CrB₄ (Immm) was studied in optB86b-vdW, where its DOS within ~0.2 eV of E_F equals 0.103 states/eV per atom.
Ta₂NbCN₂ (Imm2) (biaxially strained by +1% in the (001) plane) was studied in DFT-PBE, where its longest C–X distance (X = first-shell neighbor) equals 2.211 Å and its (001) out-of-plane strain equals -0.721 %.
A 2D slab of MoS₂ (constrained to the MoSe₂ lattice) was studied in PW91, where its ionization energy equals 5.74 eV.
Within PBE+D3(BJ), ordered WS₁.₂₅Te₀.₇₅ (Cm) (biaxially strained by -2.4% in the (100) plane) is found to have a longest W–X distance (X = first-shell neighbor) of 2.723 Å and a (100) out-of-plane strain of 0.994 %.
ordered Cd₀.₇₅Zn₀.₂₅S (Cm) was studied in optB88-vdW, where its cell volume per atom equals 24.6 Å³/atom.
Within DFT-r2SCAN, K2TaSbO6 (P4/mmm) is found to have a cell volume per atom of 12.6 Å³/atom.
Within DFT-r2SCAN, Ru₂PtNi (P2/m) (3 GPa) is found to have a theoretical E_g of 0.00 eV.
Si5CGe4 (Imm2) was studied in MACE-MPA-0 (machine-learned potential), where its formation energy per atom equals 0.18 eV atom⁻¹.